Calculated properties

Within r2SCAN, WC-type NbN is found to have a density of 8.17 g cm⁻³, an E<sub>compound</sub> − E<sub>competing</sub> phases of 6 meV atom⁻¹, a cohesion energy of 6.94 eV atom⁻¹ and a DOS at E<sub>F</sub> of 0.08 per eV per atom. When NbN (NaCl type, Fm-3m) is measured, the density is 8.4 g/cm³. When NbN (phase not stated) is measured, the cohesive energy is 347 kcal/mol.

quartz-type AlAsO<sub>4</sub> was studied in r2SCAN, where its density equals 3.33 g cm⁻³, its E<sub>compound</sub> − E<sub>competing</sub> phases equals -91 meV atom⁻¹ and its cohesion energy equals 5.15 eV atom⁻¹. In experiments on it, the density is 3.25 g/cm³.

Within r2SCAN, La<sub>3</sub>SbN<sub>2</sub> in C2/m is found to have a density of 6.48 g cm⁻³, an E<sub>compound</sub> − E<sub>competing</sub> phases of 299 meV atom⁻¹, a cohesion energy of 5.26 eV atom⁻¹ and a DOS at E<sub>F</sub> of 0.51 per eV per atom.

Within r2SCAN, TiVW<sub>2</sub> in Immm is found to have a density of 12.59 g cm⁻³, an E<sub>compound</sub> − E<sub>competing</sub> phases of 41 meV atom⁻¹, a cohesion energy of 6.35 eV atom⁻¹ and a DOS at E<sub>F</sub> of 0.97 per eV per atom.

Within r2SCAN, Zr<sub>2</sub>TiC<sub>3</sub> in Immm is found to have a density of 6.07 g cm⁻³, an E<sub>compound</sub> − E<sub>competing</sub> phases of 70 meV atom⁻¹, a cohesion energy of 7.41 eV atom⁻¹ and a DOS at E<sub>F</sub> of 0.13 per eV per atom.

Pb<sub>2</sub>SnO<sub>4</sub> in Pbam was studied in r²SCAN+rVV10, where its density equals 8.27 g cm⁻³ and its cohesion energy equals 4.59 eV atom⁻¹.

Within r2SCAN, Ba2CaOsO6 in Fm-3m is found to have a density of 6.82 g cm⁻³, an E<sub>compound</sub> − E<sub>competing</sub> phases of -63 meV atom⁻¹, a cohesion energy of 5.67 eV atom⁻¹ and a DOS at E<sub>F</sub> of 0.52 per eV per atom.

Within r²SCAN+rVV10, ZnGaAsS in R3m is found to have a density of 4.78 g cm⁻³, an E<sub>compound</sub> − E<sub>competing</sub> phases of 36 meV atom⁻¹ and a cohesion energy of 3.38 eV atom⁻¹.

Within r2SCAN, Ga<sub>2</sub>TeS<sub>2</sub> in I4<sub>1</sub>md is found to have a density of 4.22 g cm⁻³, an E<sub>compound</sub> − E<sub>competing</sub> phases of -22 meV atom⁻¹ and a cohesion energy of 3.47 eV atom⁻¹.

Within r²SCAN+U, NiTe<sub>2</sub>O<sub>5</sub> in Pnma is found to have a density of 5.68 g cm⁻³ and an E<sub>compound</sub> − E<sub>competing</sub> phases of 8 meV atom⁻¹. When it is measured, the density is 5.71 g/cm³ (single crystal).

TbCd<sub>3</sub> in P6<sub>3</sub>/mmc was studied in r2SCAN, where its density equals 8.89 g cm⁻³, its E<sub>compound</sub> − E<sub>competing</sub> phases equals -23 meV atom⁻¹ and its DOS at E<sub>F</sub> equals 0.46 per eV per atom.

AgMg<sub>2</sub>GaS<sub>4</sub> in I-42m was studied in r²SCAN+rVV10, where its density equals 3.36 g cm⁻³, its E<sub>compound</sub> − E<sub>competing</sub> phases equals 27 meV atom⁻¹ and its cohesion energy equals 3.90 eV atom⁻¹.